DFT results

Crystal & Symmetry & System & Functional & Remark & Result \\
\hline
B2 CoAl & Pm-3m & silicon-for-aluminum substitution (Si$_{Al}$), 1/16 substitution & PET-MAD-S 1.6 (machine-learned potential) & - & substitution energy 0.02 eV \\
In$_4$Se$_3$S & Pm & - & HSE12 & - & calculated band gap 1.63 eV \\
In2STe2 & Fdd2 & neutral In-on-Te antisite, 30-atom cell, from the pure elements & DFT-PBEsol & doubtful & formation energy 1.33 eV \\
beta-MgMoO$_4$ & - & lead-for-molybdenum substitution (Pb$_{Mo}$) (site 1 of 2), 1/4 substitution & DFT-r2SCAN & - & net spin moment of the cell 2 μB; largest spin moment on one atom 0.742 μB; median energy of the optical transitions 7.354 eV \\
Bi$_2$S$_3$(0001) surface & R-3c & 9.3 Å thick & r2SCAN+D4 & - & electron affinity 3.49 eV \\
Ni4AgAl5 & P4/mmm & (110) surface, 6.1 Å film & r2SCAN+rVV10 & - & surface energy 1.79 J/m2 \\
Ca4AuSnN2 & Amm2 & (110) surface, 5.7 Å film & r2SCAN+D3(BJ) & - & electron affinity 2.41 eV \\
Zr$_6$RhBi$_2$ & P-62m & lead-for-bismuth substitution (Pb$_{Bi}$), 1/6 substitution & DFT (LDA) & doubtful: it includes the strain energy of another functional's geometry & substitution energy 0.50 eV \\